Computed values

Task: estimate the SevenNet-0+D3(BJ) (machine-learned potential) result for tetragonal YInAlN3 (space group I4mm, #107) (remark: without LO-TO splitting).
Answer: highest zone-center phonon 632 cm⁻¹

Q: What does SCAN give for a freestanding sheet of ordered CdS0.5Se0.5 (remark: doubtful)?
A: The ionization energy is 5.0 eV.